r²SCAN+U gives Mn(VO)2(PO4)2·4H2O in I4/m a magnitude of C_Q(V) of 13.6 MHz, a highest V NQR frequency of 2.91 MHz, a hydrogen electric field gradient (V_zz) of 3.58 ×10²¹ V/m², a (V_xx − V_yy)/V_zz at the H site of 0.10, a magnitude of C_Q(H) of 0.247 MHz and a highest H NQR frequency of 0.191 MHz.